First-principles data

| Formula | Symmetry | System | Functional | Remark | Difference in energy of adsorption (H minus N) at the GGA-RPBE level [eV] |
|---|---|---|---|---|---|
| CoNi4Be5 | R-3m | slab: large | RPBE | +0.18 eV on another face | 0.54 |